DFT results

DFT-r2SCAN predicts that La11Co4Ga9 in Cmmm has a magnetic moment of 0.00 μB/atom. DFT-r2SCAN predicts that Y3ReO7 in C2221 has a magnetic moment of 0.00 μB/atom.